DFT results

Within DFT-PBEsol, TiMoTaO6 (P-31c) is found to have a formation enthalpy of -2.55 eV atom⁻¹.

Within DFT-r2SCAN, the ruthenium cobalt nickel germanide RuCo2NiGe2 (P3m1) (remark: doubtful) is found to have a formation enthalpy of -0.02 eV atom⁻¹.

Within DFT (LDA), BaSrPbRuO6 (F-43m) (remark: not the ground state) is found to have a formation enthalpy of -2.02 eV atom⁻¹.

Within DFT-PBEsol, Mn4Al4Si3Ge (I4mm) (spins ferromagnetic) is found to have a formation enthalpy of -0.31 eV atom⁻¹.

Within DFT (LDA), the niobium silicide NbSi (Cmmm) (remark: doubtful: it includes the strain energy of another functional's geometry) is found to have a formation enthalpy of -0.37 eV atom⁻¹.

Within DFT-r2SCAN, the zirconium ruthenium carbide Zr2Ru6C (Fm-3m) is found to have a formation enthalpy of -0.36 eV atom⁻¹.

the Cd-Zr-Mo compound CdZr2Mo (P4/mmm) was studied in TM, where its formation enthalpy equals -0.11 eV atom⁻¹.

Within DFT-r2SCAN, the Mo-Pt-Co compound MoPtCo (P21/m) (remark: doubtful: it includes the strain energy of another functional's geometry) is found to have a formation enthalpy of -0.12 eV atom⁻¹.

C12H10CuN12 (P-1) was studied in rVV10, where its formation enthalpy equals 0.02 eV atom⁻¹.

Within r2SCAN+SOC, the Ag-Zn-Ga compound Ag6ZnGa (P4/mmm) is found to have a formation enthalpy of 0.01 eV atom⁻¹.

Within DFT (LDA), the Pu-Cd compound PuCd3 (Pm-3m) (remark: not the ground state) is found to have a formation enthalpy of 0.09 eV atom⁻¹.

Within PET-OMAD-S (machine-learned potential), GaAlSTeSe (P1) (P1 order with 36% unlike pairs) is found to have a formation enthalpy of -0.60 eV atom⁻¹.